Calculated properties

When the reaction cyclo[CH2CH2CH2CH2CH2CH]* → cyclo[CH2CH2CH2CH2CHCH]* + H* on Ru(10-15) is calculated with harmonic transition-state theory on RPBE//rev-vdW-DF2, the log10 of the forward rate coefficient in s⁻¹ at 200 °C is 12.8, the log10 of the forward rate coefficient in s⁻¹ at 300 °C is 12.9, the log10 of the forward rate coefficient in s⁻¹ at 400 °C is 13.0 and the log10 of the reverse rate constant in s⁻¹ at 300 °C, per site at unit coverages is 6.5.
When Cu self-diffusion along the coincidence interface of Cu(111) with N-terminated wurtzite AlN(000-1) (matched at 13:9 surface cells, rotated by 13.9°, AlN strained by -2.2% and -2.2%) is calculated with RPBE (remark: the same calculation in r2SCAN missed its lab check; an idealized interface), the copper vacancy migration barrier in the [-101] direction is 1.29 eV, the copper vacancy migration barrier in the [1-21] direction is 1.29 eV, the Em^SIA along [-101] for Cu is 0.38 eV and the Em^SIA along [1-21] for Cu is 0.38 eV.
We ran rev-vdW-DF2 on TaI5 adsorbed on Al-terminated Al3Ta(110) (remark: some starts fell apart, so it may be short-lived) and found that its shortest Ta–Al bond length between adsorbate and surface is 2.86 angstrom, its minimum Ta(ads)-Ta(surf) bond distance is 3.62 angstrom, its shortest I–Al bond length between adsorbate and surface is 2.65 angstrom and its longest Ta-I bond length in the adsorbate is 2.98 angstrom.
When a Zn atom (bonded to 4 O; 3.10 Å from the defect) at an O vacancy holding one H (charge -1; as H on metal; the missing O was bonded to 1 In, 1 Ga and 1 Zn; nearest metals Ga at 1.7 Å, In at 2.1 Å, Zn at 2.5 Å, Ga at 2.9 Å and Ga at 3.1 Å) in amorphous InGaZnO_x (In/Ga/Zn molar ratio 1/2/1) is calculated with HSE06 on r²SCAN geometries (remark: such values missed their lab check; a learned potential made the glass; it may ionize in a larger cell; metals trap two of the electrons, and in HSE06 such forms are almost never as stable as charge +1; the sign means little, as η is near 1), the ⁶⁷Zn quadrupolar coupling constant C_Q is -19.4 MHz.
We ran transition-state theory on rev-vdW-DF2//r²SCAN+rVV10 on the reaction O-[C3H9Si]* + MoF6 → O-MoF5* + [C3H9Si]F at a full inhibitor layer of (dimethylamino)trimethylsilane (bound by SiMe3(NMe2) + H* → SiC3H9* + C2H7N; 2.7 per nm²) on a-Al2O3 with an OH site density of 7.2 sites/nm² (1.11 nm² cell, gas at 10 Pa) (remark: not checked against measurements; one patch of a glass that a learned potential made; the slab has a lower form; with estimated vibrations) and found that its activation energy for reaction out of the adsorbed state from the Arrhenius equation at 400 °C is 1.08 eV, its log10 of the surface reaction rate constant relative to the adsorbed state, k in s⁻¹, T = 400 °C is 2.2, its log10 of the backward rate constant (s⁻¹) at 400 °C is 0.9 and its log10 of the reaction probability per surface collision at 400 °C is -11.6.
We ran HSE06 on r²SCAN geometries on an O atom (bonded to 2 Ga and 1 Zn; 3.53 Å from the defect) at interstitial H (charge +1; as a hydroxyl; nearest metals Ga at 2.5 Å, Zn at 2.5 Å, Zn at 2.5 Å, Zn at 2.6 Å and Ga at 3.0 Å) in amorphous form of InGaZnO4 (remark: such values missed their lab check; a learned potential made the glass) and found that its oxygen-17 quadrupolar coupling C_Q is 5.33 MHz.
When one CO2 molecule in compacted SiO2 glass (at one cell's bottleneck, in a ring of 9 Si and 9 O atoms, centred 1.87 Å from the nearest atom of the undisturbed glass, closest contact O to O 2.25 Å) is calculated with rev-vdW-DF2 on r²SCAN+rVV10 geometries (remark: not checked against measurements; the glass is a bond-switching model), the activation energy of permeability (peak of the lowest-barrier path across the glass, gas-phase reference) is 2.66 eV and the percolation barrier for diffusion through the glass, measured from the deepest site is 2.25 eV.
We ran PBE0-D3(BJ)//ωB97X-D3(BJ) on e + CoCl(CO)2 → Cl + Co(CO)2+ + 2e (dissociative ionization, gas phase) (remark: not checked against measurements) and found that its thermodynamic energy threshold E_thr at 0 K is 10.77 eV.
When an ordered monolayer of the phosphonic acid C18H39O3P (R-PO(OH)2 → RPO3H* + H*, R = octadecyl, H* on a surface anion) on bare rutile SnO2(110) (3.11 molecules per nm², 2 per cell) is calculated with r²SCAN+rVV10 on rev-vdW-DF2 geometries (remark: not checked against measurements; sensitive to the slab's thickness; a proton has passed between the heads, so the equation gives their average form), the ΔE_rxn per molecule (vs uncoated surface + gas, negative if favourable) is -5.12 eV.
When Mo_B in zincblende boron phosphide (#216) is calculated with r2SCAN, the Bader charge on Mo for defect charge state q = +1 is 0.84 e, the Bader charge on Mo for defect charge state q = 0 is 0.67 e and the Bader charge on Mo for defect charge state q = -1 is 0.52 e.
We ran r2SCAN on Mo_Ru in a-Ru50Zr50 (mean over sites) (remark: this method missed its lab check; a learned potential made the glass; some hops differ from the host atom's; sites were chosen for an easy hop of the host's atom) and found that its excess activation energy of vacancy-mediated hopping over Ru's own (hop barrier difference less vacancy binding) is 0.28 eV.
We ran ωB97M(2)//PBE0-D3(BJ) on the gas-phase reaction Ru(EtCp)Et(CO)2 + H2 → Ru(EtCp)H(CO)2 + C2H6 (remark: not checked against measurements) and found that its reaction enthalpy at 298 K is -76.5 kJ mol⁻¹.
We ran r²SCAN+rVV10 on the reaction MoO2Cl2 → MoO2Cl2(Cl)* (in which the surface's Si-Cl bond parts, with what it took from the surface in brackets) on Si(100)-(2×1), with one Cl on each dimer atom (1.18 nm² cell) (remark: not checked against measurements) and found that its energy of the adsorbed products relative to the separated reactants is -0.51 eV.
When the MgF + Cl⁻ channel of DEA to gaseous MgFCl is calculated with B2GP-PLYP-D3(BJ)//ωB97X-D3(BJ) (remark: not checked against measurements), the thermodynamic energy threshold E_thr at 0 K is 1.15 eV.
When C2H4/fluorinated w-ZnO(10-10) (11.9 F nm⁻²) (coverage 0.75 per nm², intact) is calculated with r²SCAN+rVV10 (remark: the surface is metastable, as it has a lower form; a bond of the surface opens), the shortest bond from adsorbate C to surface Zn is 2.29 angstrom, the largest Δr(C–C) upon adsorption is 0.021 angstrom and the largest change in C-H bond length on adsorption is 0.004 angstrom.
We ran r²SCAN + harmonic transition-state theory on oxygen vacancy (V_O) close to the interface between amorphous SiO2 and amorphous InGaZnO4 (model 2) (5.4 Å into the amorphous SiO2 from interface 1, total charge 0, reaction: Si-Si + NH3 → Si-NH2 + H-Si) (remark: one path at one site in one model; only H's modes are counted; no tunnelling; not checked against measurements) and found that its forward kinetic isotope effect, kH/kD, at 125 °C is 4.0, its forward kinetic isotope effect, kH/kD, at 400 °C is 2.4, its hydrogen-to-deuterium isotope effect on the backward reaction rate at 125 °C is 2.1 and its hydrogen-to-deuterium isotope effect on the backward reaction rate at 400 °C is 1.7.